Simulation summary

According to rVV10, C20H8I2Mn2O8S2 [P-1] (remark: doubtful) has a harmonic average of the effective mass of holes over crystal directions of 3.771 m₀.